First-principles data

crystal  symmetry  theory  theoretical energy gap [eV]
Ba2SbNbTe6  P-3m1, trigonal  hybrid DFT (HSE06)  0.00